First-principles data

Calculations on the (11-20) surface of KO3Br (R3m) (11.8 Å film) with r2SCAN yield a γ$_{surf}$ of 0.20 J/m2.